First-principles data

| compound | space group | theory | result |
|---|---|---|---|
| Ti<sub>3</sub>Ir<sub>2</sub>Ge<sub>3</sub> | P-62m | r2SCAN meta-GGA | bulk modulus 164 GPa |
| Ta2MoIr | Fm-3m | r2SCAN meta-GGA | electrons per atom (filled shells, Ta 5d) 3.8; band centre from the Fermi level (filled shells, Ta 5d) -3.51 eV; electrons per atom (filled shells, Mo 4d) 5.5; band centre from the Fermi level (filled shells, Mo 4d) -2.82 eV; electrons per atom (filled shells, Ir 5d) 7.8; band centre from the Fermi level (filled shells, Ir 5d) -4.46 eV |
| Ce<sub>2</sub>PuO<sub>6</sub> | P-3m1 | r2SCAN meta-GGA | electron mass (in the ab plane) 6.3 m_e; electron mass (along c) 17 m_e |
| Nb<sub>2</sub>Au | Fmmm | r2SCAN meta-GGA | electrons per atom (filled shells, Nb 4d) 4.3; band centre from the Fermi level (filled shells, Nb 4d) -1.97 eV; electrons per atom (filled shells, Au 5d) 9.5; band centre from the Fermi level (filled shells, Au 5d) -5.27 eV |
| Cu<sub>2</sub>AuZn | Pmm2 | r2SCAN meta-GGA | reflectance (450 nm) 50 %; reflectance (550 nm) 71 %; reflectance (633 nm) 88 %; reflectance (650 nm) 89 % |
| LaBiSe<sub>3</sub> | Cmcm | r²SCAN+rVV10 | electron density of states mass 1.2 m_e; effective density of conduction states at 300 K 3.3e+19 per cm³; distance to the next conduction band 0.00 eV; hole mass 0.28 m_e; hole density of states mass 0.26 m_e; effective density of valence states at 300 K 3.3e+18 per cm³ |
| KTb(C<sub>2</sub>O<sub>4</sub>)(SO<sub>4</sub>)·H<sub>2</sub>O | P2<sub>1</sub>/c | r²SCAN+rVV10 shifted to the HSE06 gap | refractive index at long wavelengths 1.64; electronic permittivity 2.70; refractive index at 589 nm 1.66; birefringence at long wavelengths 0.040; birefringence at 589 nm 0.046; Abbe number 58 |
| NbBr<sub>5</sub> | P-1 | r²SCAN+rVV10 | mean Bader charge (Nb) 2.13 e; mean Bader charge (Br) -0.43 e |
| YHfRh | Pnma | r2SCAN meta-GGA | nearest neighbours (Hf–Rh) 2.57 Å; nearest neighbours (Y–Rh) 2.83 Å |
| Ba<sub>2</sub>Rh<sub>3</sub>Ge | R-3m | r2SCAN meta-GGA | states at the Fermi level per eV per atom of its element (Ba 5d) 0.18; states at the Fermi level per eV per atom of its element (Rh 4d) 0.51; states at the Fermi level per eV per atom of its element (Ge 4s) 0.018; states at the Fermi level per eV per atom of its element (Ge 4p) 0.43 |
| ScAg<sub>6</sub>Si<sub>2</sub> | P4/mmm | r2SCAN meta-GGA | wavelength (dip in reflectance) 570 nm; reflectance (dip in reflectance) 52 % |
| NiMoO<sub>4</sub>·H<sub>2</sub>O | C2/c | r²SCAN+U | distance to the next valence band of its spin 0.27 eV |